First-principles data

## NiAuZn3 (010) surface in P21/m, No. 11, thickness t = 7.3 Å
vdW-DF-C09 results
density of states within about 0.2 eV of the Fermi energy: 0.399 states/eV per atom

## MnFePt6Ni in Fmm2
DFT-PBEsol results
net spin moment: 1.0 μB/atom

## Ti2Sn3S6Se4 in P3m1, No. 156, Se_S (q = 0) (site 4 of 6), supercell size: 45 atoms
rVV10 results
theoretical energy of the lowest unoccupied state relative to the highest occupied state: 0.156 eV

## Ni2CuAl4 (11-20) surface in R-3m, No. 166, thickness t = 8.1 Å
DFT-HSE06 results
remark: doubtful: it includes the strain energy of another functional's geometry
surface energy γ: 1.6 J/m2

## ordered WSe1.5Te0.5 in P2/m, No. 10, atomically thin sheet, thickness of 2 layers
sX-LDA results
theoretical min. direct gap: 1.526 eV

## Ru4CuAl5 (101) surface in P4/mmm, No. 123, thickness t = 11.8 Å
DFT-r2SCAN results
density of states within about 0.2 eV of the Fermi energy: 0.582 states/eV per atom

## VNICl3, atomically thin sheet
DFT-HSE06 results
E_vac − E_CBM: 4.9 eV

## Ba2ScO4 (100) surface in I4/mmm, No. 139, thickness t = 10.3 Å
DFT-r2SCAN results
density of states within about 0.2 eV of the Fermi energy: 1.101 states/eV per atom

## A15 Nb3Al in Pm-3n, Pt substituting for Al, 12.5% Pt
DFT-PBEsol results
density of states within about 0.4 eV of the Fermi energy: 1.149 states/eV per atom

## ordered Hf0.25Zr0.75C in R-3m, No. 166, P_C (next to 6 Zr), substitution level 1/16
DFT-r2SCAN results
density of states within about 0.4 eV of the Fermi energy: 0.145 states/eV per atom

## CoPbO6At in P312, neutral F interstitial, 27-atom cell
M06-SX results
remark: doubtful: the moment doesn't fit the electron count, so bands are partly filled on this k-mesh
theoretical widest band gap in the vicinity of the Fermi level: 1.596 eV
theoretical energy of the lowest unoccupied state relative to the highest occupied state: 0.000 eV
total spin moment m_s of the cell: 0.750 μB
largest atomic spin magnetic moment: 0.071 μB

## Cu2MoSe4 in I-42m, No. 121
rVV10 results
theoretical VBM–CBM gap: 0.8 eV

## MgRhNiIn (110) surface in F-43m, No. 216, thickness t = 4.4 Å
DFT-PBEsol results
electron work function: 4.0 eV

## SnPS3 in R-3, No. 148, atomically thin sheet, 1-layer
r²SCAN+rVV10 results
energy of cleavage: 0.2 J/m2

## ordered CuIn0.5Al0.5S0.5Se1.5 in P1, No. 1, Cl_S, substitution level 1/4
DFT-r2SCAN results
lattice parameter a: 5.631 Å
b: 5.666 Å
unit-cell edge length c: 6.970 Å
avg. dopant–NN distance (4 neighbors): 2.744 Å
relative variation of the volume per atom: 2.318 %

## Mg4Au3Cu (11-20) surface in R-3m, No. 166, thickness t = 6.8 Å
DFT-r2SCAN results
surface energy γ: 1.0 J/m2

## Sc3AuAl2 (110) surface in P4/mmm, No. 123, thickness t = 12.0 Å
DFT-PBEsol results
density of states within about 0.2 eV of the Fermi energy: 0.871 states/eV per atom

## AuGaS2 in Cc
HISS results
effective mass of electrons: 0.33 m_e

## HfCrSi in Pnma, No. 62, Ta_Hf, substitution level 1/8
HISS results
density of states within about 0.4 eV of the Fermi energy: 0.282 states/eV per atom

## NbMoS2Se2 in P-6m2, No. 187, V_Se (q = 0), supercell size: 24 atoms
r²SCAN+D3(BJ) results
remark: doubtful: the cells may differ in a second way, such as a distortion that only some of them made, so their differences needn't come from the stated change
density of states within about 0.4 eV of the Fermi energy: 0.453 states/eV per atom

## MgZn5S5Se in Cm, No. 8, V_Zn (q = 0) (site 1 of 5), supercell size: 36 atoms
DFT (LDA) results
remark: doubtful: the moment doesn't fit the electron count, so bands are partly filled on this k-mesh
total spin moment m_s of the cell: 0.840 μB
largest atomic spin magnetic moment: 0.177 μB

## Mo3SnS6Se2 in P3m1, No. 156, V_S (q = 0) (site 6 of 6), 36-atom supercell, referenced to the pure elements
DFT-HSE06 results
remark: doubtful: it includes the strain energy of another functional's geometry
E_form: 3.4 eV

## Ca2LaIn9 in P4/mmm, No. 123, Cd_In (site 4 of 4), substitution level 1/18
DFT-r2SCAN results
substitution energy E_sub: 0.2 eV

## NiAgCu4 in P-3m1, (11-20) surface, 7.8 Å film
DFT-HSE06 results
density of states within about 0.2 eV of the Fermi energy: 0.292 states/eV per atom
spin polarization near the Fermi level: -3.04 %
largest atomic spin magnetic moment: 0.949 μB

## TiMoCo6 in Pmm2, No. 25, V_Co (q = 0) (site 3 of 4), 32-atom supercell, referenced to the pure elements
MACE-MPA-0 (machine-learned potential) results
E_form: 1.7 eV

## SrMg6La5, (001) slab, slab thickness ca. 8 Å, Miller indices {110} in the underlying cubic lattice, Lu substitution at the outermost La positions
MVS results
electron work function: 3.5 eV

## Na2LiRhH6 in Fm-3m, No. 225
DFT (LDA) results
effective mass of electrons: 0.68 m_e

## ordered Sn0.25Si1.25Ge0.5C in Pmm2, No. 25
SCAN+rVV10 results
density of states within about 0.4 eV of the Fermi energy: 0.108 states/eV per atom

## HgP2 in P63/mmc
DFT-PBEsol results
density of states within about 0.4 eV of the Fermi energy: 0.091 states/eV per atom

## NbMo3S7Se in Pm, No. 6, Cr_Mo (next to 6 S), substitution level 1/6
r²SCAN+D3(BJ) results
substitution energy E_sub: 0.9 eV

## Ta4NiAl in P4/mcc, No. 124, Sn_Al, substitution level 1/4
r²SCAN-L results
density of states within about 0.4 eV of the Fermi energy: 0.722 states/eV per atom

## TiSnS4 (110) surface in Imma, No. 74, thickness t = 7.5 Å
DFT-HSE06 results
E_vac − E_CBM: 5.2 eV